{"compound": "[1-210]-tilt symmetric grain boundary on (30-32) in hcp-Hf", "method": "r²SCAN", "d_min(Hf-Hf) [Å]": 2.84}